Simulation summary

Within HSE06, the C_Si-Zn_Si complex in Si (elemental silicon) (charge 0, spin 1, about C3v symmetry, nucleus: Si with 3 Si at 2.35 Å and 1 Zn at 2.55 Å, with the most spin, mean of 3 alike) (remark: the isotropic part lacks core polarization) is found to have a ²⁹Si HFC A_xx (principal value of smallest magnitude) of -42.1 MHz, an intermediate-magnitude principal value of the ²⁹Si hyperfine tensor of -42.3 MHz and a silicon-29 hyperfine interaction along the principal axis of strongest coupling of -92.8 MHz.

Within HSE06, interstitial O next to interstitial O in 4H-SiC [P63mc] (4H polytype, charge -1, spin 1/2, about C1 symmetry, nucleus: Si with 1 O at 1.81 Å and 4 C at 1.90 to 2.00 Å, 2.0 Å from the atom with the most spin) (remark: this charge is never the stable one; the isotropic part lacks core polarization) is found to have a ²⁹Si HFC A_xx (principal value of smallest magnitude) of 5.59 MHz, an intermediate-magnitude principal value of the ²⁹Si hyperfine tensor of 13.9 MHz and a silicon-29 hyperfine interaction along the principal axis of strongest coupling of 14.6 MHz.

Within HSE06, the Va_Ge-Va_Si complex in zinc-blende SiGe [F-43m] (an ordered alloy, charge -3, spin 1/2, about C1 symmetry, nucleus: Si with 4 Ge at 2.41 to 2.45 Å, 5.69 Å from the atom with the most spin) (remark: sensitive to the k-mesh; the isotropic part lacks core polarization) is found to have a ²⁹Si HFC A_xx (principal value of smallest magnitude) of -31.5 MHz, an intermediate-magnitude principal value of the ²⁹Si hyperfine tensor of -32.8 MHz and a silicon-29 hyperfine interaction along the principal axis of strongest coupling of -47.7 MHz.

Within HSE06, Ir_Si in α-quartz silicon dioxide (charge -3, spin 1, about C1 symmetry, nucleus: Si with 4 O at 1.56 to 1.65 Å, 3.36 Å from the atom with the most spin) (remark: the ground state is unsure; the isotropic part lacks core polarization) is found to have a ²⁹Si HFC A_xx (principal value of smallest magnitude) of -3.66 MHz, an intermediate-magnitude principal value of the ²⁹Si hyperfine tensor of -4.49 MHz and a silicon-29 hyperfine interaction along the principal axis of strongest coupling of -7.01 MHz.

Within HSE06, Zn on Si's site in Si2N2O [Cmc21] (charge 0, spin 1, about C1 symmetry, nucleus: Si with 1 O at 1.62 Å and 3 N at 1.71 to 1.74 Å, 1.74 Å from the atom with the most spin, mean of 2 alike) (remark: the isotropic part lacks core polarization) is found to have a ²⁹Si HFC A_xx (principal value of smallest magnitude) of 13.1 MHz, an intermediate-magnitude principal value of the ²⁹Si hyperfine tensor of 13.3 MHz and a silicon-29 hyperfine interaction along the principal axis of strongest coupling of 13.6 MHz.

Within HSE06, the Al_Si-O_i complex in beta-trisilicon tetranitride (charge +1, spin 1, about C1 symmetry, nucleus: Si with 4 N at 1.71 to 1.77 Å, 1.77 Å from the atom with the most spin) (remark: the isotropic part lacks core polarization) is found to have a ²⁹Si HFC A_xx (principal value of smallest magnitude) of 11.5 MHz, an intermediate-magnitude principal value of the ²⁹Si hyperfine tensor of 11.5 MHz and a silicon-29 hyperfine interaction along the principal axis of strongest coupling of 11.6 MHz.